DFT results

vanadium aluminium carbide (P63/mmc), point defect Si_V
functional: r²SCAN
magnetic moment on the Si atom: 0.0 μB
relaxation volume: -0.6 Å³
d_min(Si-C): 1.97 Å

interstitial Si in amorphous Ti37Al27C36, relaxed from the largest voids, mean over sites
functional: r²SCAN
remark: a learned potential made the glass
magnetic moment of Si at the easiest hop's saddle: 0.0 μB
nearest-neighbor distance of Si at the saddle point of the lowest-barrier hop: 2.31 Å

Ti2AlN (P63/mmc), Si diffusing by the vacancy mechanism, on Al's site, paired with a vacancy of Al
functional: r²SCAN
local magnetic moment on Si in the transition state: 0.0 μB
relaxation volume at the saddle point: -2.0 Å³
shortest Si-Ti interatomic distance at the saddle point: 2.77 Å
shortest Si-Al interatomic distance at the saddle point: 2.97 Å